Computed values

Compound	Symmetry	Case	Theory	Remark	Substitution energy [eV]
TiSSe	P-6m2	Sb substituting for Se, 1 in 8	SevenNet-l3i5 (machine-learned potential)	doubtful: it includes the strain energy of another functional's geometry	1.37
GaP (gallium(III) phosphide)	P3m1, No. 156	substitutional C on the P site, 1 in 18	MACE-MPA-0 (machine-learned potential)	-	2.28
ordered HfS0.25Se1.5Te0.25	Pm, No. 6	substitutional P on the Se site (site 4 of 6), 1 in 12	optB88-vdW	doubtful: it includes the strain energy of another functional's geometry	1.69
zinc blende aluminum arsenide	F-43m, No. 216	substitutional Si on the Al site, 1 in 16	LAK	doubtful: it includes the strain energy of another functional's geometry	2.52
HfZrCN	R3m, No. 160	substitutional S on the C site, 1 in 7	DFT-r2SCAN	-	0.44
MgZnO2	R-3m	Cl substituting for O, 1 in 14	DFT-PBE	doubtful: it includes the strain energy of another functional's geometry	4.70
MgCd2Se3	P21	Sb substituting for Mg, 1 in 4	DFT-r2SCAN	-	4.15
Fe2Ni	I4/mmm	Mo substituting for Fe, under -2% of biaxial strain in the (001) plane, 1 in 18	DFT-PBE	doubtful	0.20
ordered Ge0.1875Si0.8125	P1, No. 1	substitutional Ga on the Si site (site 4 of 13), 1 in 26	DFT-PBE	doubtful: it includes the strain energy of another functional's geometry	0.55
B2 ruthenium aluminide	Pm-3m, No. 221	substitutional Si on the Al site, 1 in 16	DFT-r2SCAN	-	-0.39
ordered Ga0.75Al0.25As	Pmm2, No. 25	substitutional Ge on the Ga site (site 2 of 2), 1 in 12	PET-MAD-S 1.6 (machine-learned potential)	-	0.96
Li2AgSn	F-43m, No. 216	substitutional Pd on the Ag site, 1 in 8	PW91	doubtful: it includes the strain energy of another functional's geometry	-0.77
ordered InP0.4As0.6	Cm, No. 8	substitutional Si on the P site (site 2 of 2), 1 in 6	PET-OMAD-S (machine-learned potential)	-	1.34
fcc scandium	-	substitutional Ag dopant, 1 in 27	DFT-PBEsol	-	-0.12
GeBi2Se4	R3m, No. 160	substitutional Sb on the Ge site, 1 in 4	rev-vdW-DF2	-	0.15
rock-salt HfN	Fm-3m	O substituting for N, 1 in 27	DFT-PBE	doubtful	-0.92